Calculated properties

formula, space group, system, functional, maximum site-projected spin moment [μ_B], experiment
MnMg2TeO6, No. 1, spins 120° spiral, optB86b-vdW+U, 4.612, -
GdRbTe2, No. 166, -, M05-2X, 7.016, -
manganese disulfide (MnS2), No. 164, -, r²SCAN+rVV10, 3.164, "MnS2 (Pa-3): ordered moment 5 μB (for Mn, 4.2 K)"
VMoTe4, No. 164, -, SCAN+rVV10, 1.297, -